Simulation summary

compound & space group & method & result \\
\hline
Tl$_{2}$MgSnTe$_{4}$ (310) surface & I-42m, #121 & r2SCAN+rVV10 & surface energy 0.4 J/m^2 \\
C & Immm, #71 & perturbation theory (r2SCAN) & ε$_{∞}$ (AMSET input) 5.3 \\
B2 MgTl & Pm-3m, #221 & r²SCAN & crystal density 7.93 g cm⁻³; decomposition energy (negative if stable) 12 meV/atom; cohesive energy E$_{c}$ 1.93 eV/atom; N(E$_{F}$) 0.34 per eV per atom \\
Na$_{2}$C$_{2}$O$_{4}$ & P2$_{1}$/c, #14 & r²SCAN & lattice thermal conductivity along the a axis at 300 K from the Boltzmann transport equation with r2SCAN 1.84 W m-1 K-1; lattice thermal conductivity along the b axis at 300 K (BTE, r2SCAN) 1.66 W m-1 K-1; c-axis lattice thermal conductivity at 300 K from the Boltzmann transport equation with r2SCAN 1.60 W m-1 K-1; mean free path above which phonons carry half of the heat at 300 K (Boltzmann transport, r²SCAN) 7.2 nm; isotope-pure κ$_{ph}$ at T = 300 K, averaged over directions (BTE, r2SCAN) 1.71 W m-1 K-1; four-phonon (4ph) share of scattering among the phonons responsible for heat transport at 300 K from the Peierls–Boltzmann equation in r2SCAN 40.6 % \\